Computed values

| crystal | symmetry | system | theory | remark | result |
|---|---|---|---|---|---|
| TaNbN | P3m1, no. 156 | (11-20) facet, 7.7 Å thick film | DFT (PBEsol) | - | DOS within ~0.2 eV of EF 0.618 states/eV per atom |
| AlBP2 | C2/m, no. 12 | C-for-P substitution (C_P) (next to 1 Al, 2 B and 1 P), substituted fraction x = 1/24 | DFT (LDA) | - | DOS within ~0.4 eV of EF 0.082 states/eV per atom |
| Zn10S6TeSe3 | P1, no. 1 | - | DFT (PBEsol) | - | orientationally averaged effective hole mass (harmonic average) 0.318 m₀; formation energy referenced to the C2 phases of Zn5S3Se2 and Zn5S3Te2 3.470 meV per atom |
| pyrite FeS2 | Pa-3, no. 205 | Ir-for-Fe substitution (Ir_Fe), substituted fraction x = 1/8 | LAK | - | calculated largest gap near EF 0.711 eV; calculated highest occupied to lowest unoccupied eigenvalue gap 0.000 eV |
| Sc2Ni2Sn | P4/mbm, no. 127 | (1 0 0) facet, 3.6 Å thick film | DFT (PBE) | - | WF 3.3 eV |
| Mg3ZnO4 | R-3m, no. 166 | (11-20) facet, 6.0 Å thick film | vdW-DF-C09 | doubtful: it includes the strain energy of another functional's geometry | surface formation energy 2.5 J/m² |
| SnCrTe3 | - | ultrathin sheet | DFT (PBEsol) | - | maximum site-projected spin moment 2.804 Bohr magnetons |
| SiSn | P-6m2, no. 187 | (0001) facet, H-capped slab of thickness 7.0 Å | DFT (PBE) | - | γ (relative to bulk and molecular H2) 0.408 J/m² |
| wurtzite InN | P63mc | (11-20) surface, 5.3 Å film | PET-OMat-S (machine-learned potential) | - | surface formation energy 1.3 J/m² |
| In2GaAlAs3P | Pmm2 | - | PET-OMat-S (machine-learned potential) | - | polycrystalline transverse sound velocity 2.610 km/s; Debye temperature (elastic) 292.8 K |
| Hf2CN | R-3m, no. 166 | (11-20) facet, 6.4 Å thick film | DFT (PBEsol) | - | WF 3.5 eV |
| CoNiGe2Si2 | R-3m | - | PET-OMat-S (machine-learned potential) | - | heat of formation -0.3 eV per atom |